DFT results

beta-carborundum by non-SCC DFTB (tight binding) => E − E(Cm) -515.4 meV/atom
wurtzite Si0.5Ge0.5 by PBE (remark: doubtful: it includes the strain energy of another functional's geometry) => E − E(Cm) 5.89 meV/atom
MgZnO2 in R-3m by r2SCAN+D4 (remark: doubtful: it includes the strain energy of another functional's geometry) => E − E(Cm) -18.63 meV/atom
wurtzite germanium carbide in P63mc by revPBE (remark: doubtful: it includes the strain energy of another functional's geometry) => E − E(Cm) -306.1 meV/atom